Simulation summary

Compound & Symmetry & Functional & Remark & Formation energy from the elements [eV per atom] & expt. \\
\hline
LiNbO3-type zinc metagermanate & No. 161 & r2SCAN & - & -1.73 & - \\
Pb4CdS4Se & R3m & HSE06 & - & -0.56 & - \\
Ga$_{6}$NP$_{4}$As & No. 156 & r2SCAN & - & -0.38 & - \\
tetragonal CuGe$_2$PdSr & I$\bar{4}$m2, #119 & LDA & doubtful: it includes the strain energy of another functional's geometry & -0.57 & - \\
Al$_{4}$NPSb$_{2}$ & No. 160 & r2SCAN & - & -0.24 & - \\
Co$_{3}$AgCu$_{4}$ & No. 8 & SOGGA & doubtful: it includes the strain energy of another functional's geometry & 0.24 & - \\
Cu$_{3}$AsS$_{4}$ & No. 7 & LDA & doubtful: it includes the strain energy of another functional's geometry & -0.26 & Cu3AsS4 (phase not stated): formation enthalpy = -172.2 kJ/mol (298 K, EMF) \\
Ba$_{2}$TaSnO$_{6}$ & No. 123 & optB86b-vdW & doubtful: it includes the strain energy of another functional's geometry & -2.84 & - \\